Computed values

N2S3Cl2 (P21), sheet, 1 layer by r2SCAN+D3(BJ) -> conduction-band effective mass 0.85 m_e
Ga₂SeSTe (Cc) by HSE12 -> calculated VBM–CBM gap 3.06 eV
Ba₅As₂ (P1̄) by PBEsol -> mean density of states in a window of roughly ±0.4 eV centred on E_F 0.974 states/eV per atom
BaAuPb₆ (P4/mmm) by r2SCAN -> mean density of states in a window of roughly ±0.4 eV centred on E_F 0.382 states/eV per atom
CoRhPtAl₄ (C2/m) by PBEsol -> mean density of states in a window of roughly ±0.4 eV centred on E_F 0.347 states/eV per atom, mixing energy relative to Co₂PtAl₄ and Rh₂PtAl₄ in the R3̄m structure 5.920 meV/atom
Nb2CuCS2 (P3m1), neutral Cu-on-Nb antisite (3-fold site), 24-atom cell, from the pure elements by r2SCAN -> formation energy E_f 3.52 eV
BaSbAsO6 (P312) by MACE-MPA-0 (machine-learned potential) -> atomic volume 15.2 Å^3/atom
body-centered cubic Sr (111) surface, 10.8 Å film by PBEsol+D3(BJ) -> mean density of states in a window of roughly ±0.2 eV centred on E_F 1.478 states/eV per atom
Rh₄NiZn (100) surface (C2/m), 13.0 Å film by r2SCAN -> average nearest-neighbor distance ⟨d_NN⟩ 2.597 Å, geometric slab thickness excluding atomic radii 11.21 Å, minimum nearest-neighbour distance 2.539 Å
Mg₂CdZn₂Se₅ (100) surface (I4̄m2), 8.2 Å film by r2SCAN+D4 -> valence band maximum below the vacuum level 6.02 eV
Ti2CoAl (R3m) by PBEsol -> unit-cell parameter a 2.846 Å, unit cell dimension c 24.93 Å, ρ_calc 5.175 g/cm^3, average nearest-neighbor distance ⟨d_NN⟩ 2.545 Å, minimum nearest-neighbour distance 2.448 Å
TaNb₂Rh₃ (P4/mmm), neutral Ta vacancy, 24-atom cell by r2SCAN -> mean density of states in a window of roughly ±0.4 eV centred on E_F 0.724 states/eV per atom